DFT results

gas-phase reaction [BH2(NEt2)]2 → 2 BH2(NEt2) by r²SCAN-D4//PBE0-D3(BJ) (remark: not checked against measurements) => dissociation enthalpy at 298 K 82.4 kJ/mol
B-Ta2O5 (C2/c, #15), Sr atom occupying a Ta lattice site (Sr_Ta), Δμi = 0 for all elements, relative to the elemental phases by HSE06 hybrid DFT (remark: a hybrid suits this metal reservoir poorly; not checked against measurements) => formation energy with Fermi level in mid gap 5.68 eV, most stable charge with Fermi level in mid gap -3 e, formation energy with Fermi level at valence band top (charge +3) 4.55 eV, formation energy with Fermi level at valence band top (charge +1) 6.12 eV, formation energy with Fermi level at valence band top (charge -1) 8.99 eV, formation energy with Fermi level at valence band top (charge -3) 12.82 eV
AlCl3 adsorbed on Mo(110) by rev-vdW-DF2 (remark: this method missed its lab check; some starts fell apart, so it may be short-lived) => adsorption energy (negative if bound) -2.45 eV, formation energy (against Al(s), HCl(g) and H2(g)) -5.46 eV
bare (100) face of TiN, (1-ethyl-1,4-cyclohexadiene)(ethylbenzene)ruthenium adsorbed on a full inhibitor layer of butylphosphonic acid (bound by BuPO3H2 → PC4H10O3* + ½ H2; 5.6 per nm²), 1.78 nm² supercell by r²SCAN+rVV10 (remark: its electronic state is in doubt) => shortest distance from the molecule's H to an inhibitor's H 2.24 Å, height of the precursor's Ru above the undisturbed layer's top heavy atom 3.9 Å, net Bader charge of the adsorbed molecule 0.00 e
surface reaction NH3_ads + O_ads → NH2_ads + OH_ads on Ru/Si-terminated CsCl-structure RuSi(110) by harmonic transition-state theory on rev-vdW-DF2 (remark: this method missed its lab check on barriers) => log10 of the forward rate constant in s⁻¹ (200 °C, per site at unit coverages) 4.1, log10 of the forward rate constant in s⁻¹ (300 °C, per site at unit coverages) 5.4, log10 of the forward rate constant in s⁻¹ (400 °C, per site at unit coverages) 6.4, log10 of the backward rate constant in s⁻¹ (300 °C, per site at unit coverages) 9.9
gaseous NH2Cl⁻, doublet, in loosely held pieces, anion of: chloroamine by ωB97X-D3(BJ) => shortest N-H distance 1.028 Å, N-Cl distance 3.333 Å
[CrO2(O2)(H2O)](aq), roughly trigonal bipyramidal, singlet, ligand bound by 2 O; ligand, in any protonation state: peroxide by ωB97M-V/SMD//B3LYP-D4 with no outer waters => intrinsic atomic orbital charge on Cr 1.43 e, intrinsic atomic orbital charge on the O2 ligand -0.72 e, intrinsic atomic orbital charge on the water ligand 0.25 e, mean intrinsic atomic orbital charge per oxo ligand -0.48 e, intrinsic atomic orbital charge on the most positive H 0.460 e
oxygen vacancy in amorphous In–Ga–Zn–O (In:Ga:Zn = 2:1:1), sample #7 (171 atoms), Fermi level at the CBM, relative to ½O2 by DD-PBE0 (remark: a learned potential made the glass; not checked against measurements; corrected for the glass's own relaxation) => lowest formation energy plus long-range migration barrier (charge +2) 3.64 eV
reaction Ir(cod)* + O* → Ir(cyclo[CCH2CH2CHCHCH2CH2CH])* + OH* on Ir(211), cod: 1,5-cyclooctadiene by harmonic transition-state theory on optB88-vdW//rev-vdW-DF2 (remark: the same calculation in rev-vdW-DF2 missed its lab check on barriers) => log10 of the forward rate constant in s⁻¹ (200 °C, per site at unit coverages) 1.2, log10 of the forward rate constant in s⁻¹ (300 °C, per site at unit coverages) 3.3, log10 of the forward rate constant in s⁻¹ (400 °C, per site at unit coverages) 4.7, log10 of the backward rate constant in s⁻¹ (300 °C, per site at unit coverages) 1.3
bare C54-TiSi2(001), reaction SiMe3(NMe2) → C5H14NSi* + H* (by C-H scission; SiMe3(NMe2) = (dimethylamino)trimethylsilane), 1.57 nm² cell, gas at 10 Pa by transition-state theory on r²SCAN+rVV10 (remark: this method missed its lab check on sticking probabilities; assumes that the H is carried off; includes a rearrangement of the surface; other bonds change too; the slab has a lower form) => log10 of the net rate per site in s⁻¹, ignoring competing reactions (150 °C) 1.2, log10 of the net rate per site in s⁻¹, ignoring competing reactions (250 °C) 0.4, log10 of the net rate per site in s⁻¹, ignoring competing reactions (350 °C) 0.0, log10 of the net rate per site in s⁻¹, ignoring competing reactions (450 °C) -0.4
an isolated pair of neutral Zn and Ge atoms, lowest electronic state found, head-on collision, by centre-of-mass energy by scalar-relativistic PBE0 (remark: not checked against measurements) => distance of closest approach (at 1 eV) 1.876 Å, distance of closest approach (at 3 eV) 1.731 Å, distance of closest approach (at 10 eV) 1.502 Å, distance of closest approach (at 30 eV) 1.261 Å, distance of closest approach (at 100 eV) 1.004 Å, distance of closest approach (at 300 eV) 0.794 Å
amorphous mixed oxide of indium, gallium and zinc in the atomic proportions 3:1:2, Zn atom (bonded to 5 O; to 6 O without the defect; 2.53 Å from the defect) at an O vacancy holding one H (charge +1; as H on metal; the missing O was bonded to 1 In and 3 Zn; nearest metals Zn at 2.0 Å, In at 2.1 Å, Zn at 2.4 Å, Zn at 2.5 Å and Zn at 3.4 Å) by HSE06 on r²SCAN geometries (remark: such values missed their lab check; a learned potential made the glass) => quadrupole coupling C_Q of ⁶⁷Zn 26.9 MHz